Formula & Symmetry & System & Method & Remark & Result \\
\hline
interstitial H in a-InGaZnO$_{4}$ at a reduced density of 5.53 g/cm³ & - & 168-atom sample no. 5 & DFT-r2SCAN & a learned potential made the glass; not checked against measurements; the RPA puts such levels lower in energy & energy below the CB edge at which the formation energies of the most stable +1 site and the most stable -1 site cross (hydride only for charge -1) -0.82 eV; E$_{c}$ − E(+1/-1), lowest-energy site for each charge state -0.59 eV \\
low-density non-crystalline SiO$_{2}$ & - & one CO2 molecule, at one cell's bottleneck, in a ring of 12 Si and 12 O atoms, centred 2.91 Å from the nearest atom of the undisturbed glass, closest contact O to O 2.93 Å & rev-vdW-DF2 on r²SCAN+rVV10 geometries & not checked against measurements; the glass is a bond-switching model; one of the path's saddles is unconfirmed, so the barrier may be too low; the top is approximate, as no saddle converged & activation energy of permeability (peak of the lowest-barrier path across the glass, gas-phase reference) -0.24 eV; E$_{TS}$ − E$_{min}$ for diffusion (TS: highest point of the easiest path through the glass, min: lowest-energy site) 0.13 eV \\
gaseous TiCp⁺ & - & triplet, cation of: (cyclopentadienyl)titanium & ωB97X-D3(BJ) & - & ZPE 2.290 eV \\
[Sr(C$_{6}$H$_{5}$O$_{7}$)(H$_{2}$O)$_{5}$]- (solvent: water) & - & dodecahedral, singlet, ligand bound by 1 alcohol OH and 2 carboxyl O, protonated at coordinated alcohol O; ligand, in any protonation state: citrate & B3LYP-D4/C-PCM with no outer waters & - & internuclear distance between the most positively charged H and the O bonded to it 0.969 Å; zero-point energy correction 608.1 kJ mol⁻¹; CN of Sr 8 \\
reaction Mo((CH3)3CN)* → Mo* + (CH3)3CN* on Mo/Si-terminated tetragonal MoSi2(110) & - & - & optB88-vdW//rev-vdW-DF2 & this method puts whole depositions too far uphill & reaction energy E$_{rxn}$, non-interacting separate adsorbates -0.21 eV \\
(Al, Ta) co-doped rutile TiO$_{2}$ with 1 Al and 1 Ta on Ti sites in 8 formula units & - & lowest arrangement found, stress-free, space group Cm, the ideal rutile cell's axes a ≤ b & r²SCAN+rVV10 & this method missed its lab check; the cell is polar, so this may be a frozen ferroelectric's response; undoped rutile TiO2 comes out much too soft & a-axis soft-mode frequency 116 cm^-1; soft-mode frequency along the b axis 116 cm^-1; frequency of the soft mode polarized along c 116 cm^-1; fraction of the a-axis ionic permittivity due to the soft mode 0.21; proportion of the ionic dielectric response along b arising from the soft phonon 0.21; relative contribution of the soft mode to the lattice dielectric constant along c 0.12 \\
the gas-phase protolysis WCl6 + HI → WCl5I + HCl & - & - & ωB97M-V//ωB97X-D3(BJ) & this method missed its lab check on activation energies & enthalpy of the singlet transition state relative to the separated reactants at 298 K 124.3 kJ mol⁻¹ \\
pseudomorphic In$_{0.5}$Al$_{0.5}$As layer on an In$_{0.5}$Ga$_{0.5}$As(001) substrate & - & In atom (bonded to 4 As at 2.62 Å; 6.6 Å into the In0.5Al0.5As from the interface) in a stack & PBEsol ΔSCF on HSE06 geometries & atoms' shifts narrowly missed their lab check; one small model of the interface; the alloy is an ordered stand-in; includes this model's interface dipole & indium 3d binding energy minus its average over the interior of the In$_{0.5}$Ga$_{0.5}$As 0.08 eV; In 3d BE shift due to initial-state effects, relative to the average BE inside the In$_{0.5}$Ga$_{0.5}$As 0.04 eV; final-state contribution to the In 3d core-level shift relative to the mean line inside the In$_{0.5}$Ga$_{0.5}$As 0.04 eV \\
2L BN (parallel stacking, Ab Bc → Ab Ca sliding) & - & at +4% biaxial strain, sites lettered from the bottom, anions in capitals & DFT (LDA) & not checked against measurements & lattice constant set equal to that of the correspondingly strained monolayer 2.589 Å; electrostatic potential step change (top − bottom, in vacuum) -378.5 mV; switchable 2D polarisation (half the magnitude of the change in vertical dipole per unit area) 1.676 pC/m; barrier height along the sliding path 5.71 meV per unit cell; interlayer slip barrier per unit interface area 0.983 meV Å⁻²; peak shear stress between the layers 329 MPa \\
non-crystalline TiO$_{2}$ with 4.1 surface OH groups per square nanometer & - & HfCl4 adsorbed on a full inhibitor layer of ethanol (bound by EtOH + OH* → C2H5O* + H2O; 4.1 per nm²), less one molecule per cell,, 1.46 nm² cell & rev-vdW-DF2//r²SCAN+rVV10 & not checked against measurements; includes a rearrangement of the surface; one patch of a glass that a learned potential made & adsorption energy for molecular (undissociated) adsorption, negative if favourable -1.73 eV \\
gas-phase dissociative ionization e⁻ + GeH(NMe2) → Ge(NMe2) + H⁺ + 2 e⁻ & - & - & ωB97M-V//ωB97X-D3(BJ) & not checked against measurements & thermodynamic threshold energy at 0 K 16.39 eV \\
gaseous HfCl2I⁺ & - & singlet, cation of: dichloroiodohafnium & ωB97X-D3(BJ) & - & harmonic frequency ω_1 (of 6 modes, lowest first) 63 cm^-1; harmonic frequency ω_2 (of 6 modes, lowest first) 82 cm^-1; harmonic frequency ω_3 (of 6 modes, lowest first) 104 cm^-1; harmonic frequency ω_4 (of 6 modes, lowest first) 255 cm^-1; harmonic frequency ω_5 (of 6 modes, lowest first) 443 cm^-1; harmonic frequency ω_6 (of 6 modes, lowest first) 448 cm^-1 \\
an isolated pair of neutral Cl and I atoms & - & lowest electronic state found, head-on collision, by centre-of-mass energy & scalar-relativistic r²SCAN & not checked against measurements & minimum internuclear distance at a collision energy of 1 eV 1.863 Å; minimum internuclear distance at a collision energy of 3 eV 1.784 Å; minimum internuclear distance at a collision energy of 10 eV 1.623 Å; minimum internuclear distance at a collision energy of 30 eV 1.413 Å; minimum internuclear distance at a collision energy of 100 eV 1.129 Å; minimum internuclear distance at a collision energy of 300 eV 0.846 Å \\
monoclinic ZrO2 & P21/c & interstitial C, charge +3, spin 1/2, about C1 symmetry, nucleus: O with 1 C at 1.35 Å and 3 Zr at 2.21 to 2.35 Å, 1.35 Å from the atom with the most spin & DD-PBE0 on HSE06 geometries & this charge is never the stable one & a$_{iso}$(¹⁷O) -34.4 MHz; electron–nuclear dipolar coupling constant T for ¹⁷O (A∥ = A$_{iso}$ + 2T) -18.1 MHz; ¹⁷O NQCC -7.56 MHz; Voronoi atomic spin population ρ 0.099 electrons \\
zeta-Nb$_{2}$O$_{5}$ & - & C-for-O substitution (C$_\text{O}$), on the 8f site with 2 Nb neighbours at a mean 1.94 Å & r²SCAN with HSE06 band edges & a lower state may be missing; a charge may not be stable; a further charge may be stable & q$_{max}$ (stable charge states) 6 e \\
gas-phase protolysis Pt(CH3)3Cp + HCl → Pt(CH3)2CpCl + CH4 & - & - & ωB97X-D3(BJ) & - & change in entropy from reactants to products at 298 K and 1 bar -23.4 J/(mol K); ΔZPE_rxn 7.7 kJ mol⁻¹ \\
aqueous-phase scission of the tantalum–oxygen bond in TaO(OH)$_{2}$-OTaO(OH)$_{2}$ (a molecular model for Ta$_{2}$O$_{5}$) by H$_{3}$PO$_{4}$ & - & 3 further explicit waters, etchant at 1 mol/L, a path on which the metal first binds the new group & ωB97M-V/SMD//B3LYP-D4 & this method missed its lab check; the metal has fewer neighbors than in many solids, so may react far more easily than its film; the metal may hold too few waters; ωB97M-V's barriers on metals are below measured ones; forms with a further bridge, which can be much lower, were left out & gas-phase electronic energy component of the Gibbs free energy of activation at 25 °C 38.6 kJ mol⁻¹; continuum solvation correction ΔΔG_solv to the free-energy barrier at 25 °C 9.2 kJ mol⁻¹; ΔZPE‡ at 25 °C 5.8 kJ mol⁻¹; thermal enthalpy term in the activation free energy at 25 °C -3.6 kJ mol⁻¹; entropy term (-TΔS) of the free energy barrier at 25 °C 6.6 kJ mol⁻¹ \\
P42/nmc HfO$_{2}$ containing 12.5 cation% V and compensating cation vacancies on 3.12% of the cation sites & - & stress-free, one quasi-random Hf27V4O64 cell & DFT-HSE06 & not checked against measurements; the tetragonal cell is distorted, and is tetragonal only on average & average high-frequency dielectric constant ε$_{∞}$ 4.53 \\
Ta_Ga at the 180° (21$\bar{3}$0) domain wall in wurtzite GaN & - & an IDB* with a kink every 2½ cells, whose step moves those kinks, charge +2, one defect per 87 Å² of wall & r²SCAN+rVV10 & - & shortest tantalum bond at the most stable domain-wall position 1.93 Å; Bader atomic charge of Ta in the minimum-energy configuration at the domain wall 2.53 e; shortest bond length of Ta in the energetically favored domain 1.94 Å; Bader charge of Ta in its preferred domain 2.53 e \\
gaseous C6H5I & - & name: iodobenzene & CCSD(T)//ωB97X-D3(BJ) & - & ionization energy without geometry relaxation 8.80 eV; adiabatic ionisation energy 8.71 eV \\
amorphous mixed oxide of indium, gallium and zinc in the atomic proportions 1:1:4 & - & Ga atom (bonded to 4 O; 3.75 Å from the defect) at an O vacancy (charge 0; the missing O was bonded to 1 In, 1 Ga and 1 Zn; nearest metals In at 1.9 Å, Zn at 2.0 Å, Ga at 2.0 Å, Zn at 3.2 Å and Zn at 3.3 Å) & DFT-r2SCAN & not checked against measurements; a learned potential made the glass; it may ionize in a larger cell; with the core hole its sign may differ & ΔE$_{B}$(Ga 1s, initial state) with respect to the pristine-film Ga average 0.10 eV; initial-state Ga 1s core-level shift (CLS) from the same atom's binding energy in the pristine structure 0.03 eV \\
pseudomorphic Ru on bare cubic TaN(100) & - & - & DFT-PBEsol & the same calculation in r2SCAN+rVV10 missed its lab check on wetting; depends on the slab's thickness, as the crystal is unstable; a layer relaxed to another structure in this method; includes a change of the substrate itself; a form with a torn or sheared substrate is lower; a soft, vacancy-free slab, unlike the real crystal; the slab's layers can slide, which moves energies by 0.2 eV & energy per atom to add ML 2, referenced to strain-free bulk metal 0.77 eV \\
chlorinated monoclinic HfO2(-111), with 9.2 Cl per nm² & - & reaction Hf(TMEDA)* + 4 Cl* → Hf vacancy + HfCl4(TMEDA)(g) (TMEDA = tetramethylethylenediamine) at a top Hf atom (originally bonded to 4 O and 3 Cl), 1.31 nm² cell & HSE06-D3(BJ)//r²SCAN+rVV10 & not checked against measurements; includes the strain of a crowded layer; may include a rearrangement of the surface & E$_{des}$(etch product) 1.79 eV \\
splitting of chemisorbed (CH$_{3}$)$_{3}$CNH into adsorbed (CH$_{3}$)$_{3}$CN and a hydrogen adatom on Si-terminated Mo$_{3}$Si(110) & - & - & harmonic transition-state theory on r²SCAN+rVV10//rev-vdW-DF2 & the same calculation in rev-vdW-DF2 missed its lab check on barriers & log10 of the forward rate constant in s⁻¹ at 200 °C 1.6; log10 of the forward rate constant in s⁻¹ at 300 °C 3.6; log10 of the forward rate constant in s⁻¹ at 400 °C 5.1; log10 of the reverse rate coefficient in s⁻¹ per surface site at 300 °C, for unit coverages of the reacting species 5.0 \\
Hf$_{0.5}$Zr$_{0.5}$O$_{2}$ (Pca2₁) & - & (101) film at +2% biaxial strain, one quasi-random Hf16Zr16O64 cell, single domain, axis 1 the long one and 3 along the polarization as counted from fluorite & r²SCAN+rVV10 & not checked against measurements & piezoelectric strain coefficient d$_{33}$,f of a clamped thin film, normal to the film plane -2.62 pm/V \\
amorphous hydrogenated silicon carbonitride (a-SiCN:H) containing 21 at.% hydrogen (Si$_{46}$N$_{32}$C$_{26}$H$_{28}$ model) & - & one Kr atom, at one cell's bottleneck, in a ring of 6 Si, 3 C and 3 N atoms, centred 1.18 Å from the nearest atom of the undisturbed glass, closest contact Kr to H 2.02 Å & rev-vdW-DF2 on r²SCAN+rVV10 geometries & not checked against measurements; the glass is a bond-switching model & activation energy of permeability (peak of the lowest-barrier path across the glass, gas-phase reference) 5.77 eV; E$_{TS}$ − E$_{min}$ for diffusion (TS: highest point of the easiest path through the glass, min: lowest-energy site) 6.05 eV \\
AlN & #186 & periodically ordered alloy containing 1 Si_Al per 8 Al lattice sites, wurtzite structure, neutral Al7SiN8 cell of symmetry P3m1, in tension along [0001], other stresses relaxed & DFT-PBEsol & - & true stress σ at a tensile strain of 1% 2.68 GPa; true stress σ at a tensile strain of 2.5% 7.11 GPa; true stress σ at a tensile strain of 5% 14.8 GPa; true stress σ at a tensile strain of 7.5% 22.0 GPa; true stress σ at a tensile strain of 10% 28.0 GPa; true stress σ at a tensile strain of 12.5% 31.0 GPa \\
polar orthorhombic (Pca21) HfO2 with Ca on 6.25% of the cation sites and compensating vacancies on 3.12% of the O sites & - & (111) film at -2% biaxial strain, one quasi-random Hf30Ca2O62 cell & DFT (LDA) & not checked against measurements & lattice parameter a 5.146 Å; unit-cell edge b 4.946 Å; cell length c 5.012 Å \\
polar orthorhombic (Pca21) ZrO2 with Ca on 3.12% of the cation sites and compensating vacancies on 1.56% of the O sites & - & (111) film at -1% biaxial strain, one quasi-random Zr31CaO63 cell, uniform polarization reversal with oxygen crossing the cation planes, through Pbcm & HSE06 on r²SCAN+rVV10 geometries & - & calculated band-gap energy (at the transition state) 4.75 eV \\
gaseous Fe(CO)2(NO)2⁺ & - & doublet, cation of: dicarbonyldinitrosyliron & ωB97X-D3(BJ) & - & ZPE 0.804 eV \\
an N vacancy near the interface of Si3N4 on the polar faces of Al0.25Ga0.75N & - & 5.3 Å into the amorphous Si3N4 from interface 2, the N face, (000-1), of Al0.25Ga0.75N against Si3N4, at a site bonded to 3 Si, Fermi level at the VBM of Al0.25Ga0.75N, against N2 molecules & DFT-HSE06 & one site in one model; not checked against measurements & defect formation energy in charge state -1 5.82 eV \\
precursor complex for gas-phase conversion of Al(CH$_{3}$)$_{3}$ and SiH$_{3}$OH into Al(OSiH$_{3}$)(CH$_{3}$)$_{2}$ and CH$_{4}$ & - & singlet; second reactant: a molecular model of a lone silanol, in its smallest model; surface modeled: silica & r²SCAN-D4//ωB97X-D3(BJ) & not checked against measurements & enthalpy relative to the separated reactants at 298 K -67.1 kJ mol⁻¹ \\